Task: estimate the r2SCAN+rVV10 result for the band of the bend of OH bonded to two Al and Ti (mixed with the bend of OH bonded to two Al; the 3rd highest in wavenumber of 4 such; one mode per cell) at the reacting site after the step O-SiMe3* + TiCl4 → O-TiCl3* + SiMe3Cl (earlier: SiMe3(NMe2) binds at O-H and loses NMe2 as HNMe2) on hydroxyl-terminated α-Al₂O₃(0001) (15.3 μ-OH/nm²) (A_cell = 1.4 nm²) (remark: the product may have lower forms).
Answer: weight of the assigned motion in the band 54 %